Calculated properties

DFT-r2SCAN predicts that CsCdAlSe3 in C2 has a V/N of 35.9 Å3/atom.

r2SCAN+rVV10 predicts that Zn(OH)2 in Cmc21 has a heat of formation of -1.28 eV atom⁻¹. In experiments on Zn(OH)2 (β), the formation enthalpy is -641.9 kJ/mol, or -1.331 eV/atom (298 K).

r2SCAN+U gives Gd2WO6 in P212121 a net magnetic moment μ of 0.00 μB/atom.

DFT-r2SCAN predicts that Na2CoO3 in Ama2 has a net magnetic moment μ of 0.00 μB/atom.

DFT-r2SCAN predicts that NaVSiO5 in Cc has a theoretical direct gap Eg^dir of 2.18 eV.

DFT-r2SCAN gives MgHfNi2P2 in Pmn21 a V/N of 13.6 Å3/atom.

DFT-r2SCAN gives Cs4Sc5S10 in C2/m a net magnetic moment μ of 0.00 μB/atom.

DFT-r2SCAN gives SmMg4Rh5 in P4/mmm (remark: 4f moments left out) a net magnetic moment μ of 0.00 μB/atom.

an optimally tuned hybrid (PBE-based, with a spin-orbit correction) gives monoclinic yttrium oxytungstate a theoretical difference between the minimum direct gap and the fundamental gap with the optimally tuned hybrid functional of 0.00 eV.

DFT-r2SCAN gives LiOH·2H2O in P1 a heat of formation of -1.22 eV atom⁻¹.

DFT-r2SCAN gives V7O15 in P1 a heat of formation of -2.56 eV atom⁻¹.

DFT-r2SCAN predicts that disodium telluride (Na2Te) in Fm-3m has a bulk modulus K of 21 GPa.

DFT-r2SCAN predicts that NaRhF6 in I-4m2 has a maximum atomic magnetic moment μ_max of 0.98 Bohr magnetons, a volume magnetization μ0M of 0.00 T and an energy advantage of parallel spin alignment over the best alternative arrangement of -10 meV per magnetic atom.

DFT-PBE predicts that MnRuOs in Amm2 has a heat of formation of 0.01 eV atom⁻¹.

DFT-r2SCAN predicts that Mn4O5 in P2/c has a theoretical direct gap Eg^dir of 0.53 eV.

DFT-HSE06 gives K2SnAs2S6 in P-3 a theoretical direct gap Eg^dir of 2.11 eV.

HSEsol predicts that RbLiAl2Se4 in Ima2 has a theoretical E_gap of 3.73 eV.

r2SCAN+rVV10 predicts that Th3HfSb5 in P63/mcm has a crystal density of 10.13 g/cm³, a ΔE vs. competing phases of 60 meV/atom, an atomisation energy per atom of 5.36 eV atom⁻¹ and a density of states at the Fermi level of 0.87 per eV per atom.

DFT-r2SCAN gives Na3ScMoO5 in C2/m a heat of formation of -2.40 eV atom⁻¹.

DFT-r2SCAN predicts that Pt2BeAl in P4/mmm has a crystal density of 13.78 g/cm³, a ΔE vs. competing phases of 57 meV/atom, an atomisation energy per atom of 5.57 eV atom⁻¹ and a density of states at the Fermi level of 0.25 per eV per atom.

DFT-r2SCAN predicts that GdRhIn in P-62m has a modulus of rigidity of 32 GPa and an elastic modulus (E) of 86 GPa.

DFT-r2SCAN predicts that LiBi in P4/mmm (no spin) has a bulk modulus K of 38 GPa.

DFT-HSE06 gives cubic perovskite CsVF3 a net magnetic moment μ of 0.00 μB/atom.

DFT-PBE gives Cs2AgAsSe4 in Fddd a heat of formation of -0.62 eV atom⁻¹.

DFT-r2SCAN gives BaPd in Cmcm a crystal density of 6.61 g/cm³, an atomisation energy per atom of 3.65 eV atom⁻¹ and a density of states at the Fermi level of 0.14 per eV per atom.

DFT-r2SCAN gives NbBeGe in Pnma a modulus of rigidity of 92 GPa and an elastic modulus (E) of 233 GPa.

DFT-r2SCAN predicts that triple perovskite barium cobalt niobate has a heat of formation of -2.96 eV atom⁻¹.

DFT-HSE06 predicts that ZrPCl in Pmmn has a theoretical direct gap Eg^dir of 1.21 eV.

r2SCAN+rVV10 predicts that Na3TlBr4 in R-3m has a crystal density of 4.40 g/cm³, a ΔE vs. competing phases of 15 meV/atom and an atomisation energy per atom of 3.03 eV atom⁻¹.

G0W0 with the Bethe-Salpeter equation (from r2SCAN) gives calcium metaborate-I a G0W0-BSE energy of the first direct exciton of 7.64 eV and a theoretical excitonic binding energy entering the optical bandgap of 1.00 eV.

r2SCAN+U predicts that orthorhombic CaVO3 has a maximum atomic magnetic moment μ_max of 0.76 Bohr magnetons, a volume magnetization μ0M of 0.00 T and an energy advantage of parallel spin alignment over the best alternative arrangement of -27 meV per magnetic atom.

DFT-r2SCAN gives TiBe2C2 in P-3m1 a heat of formation of -0.55 eV atom⁻¹.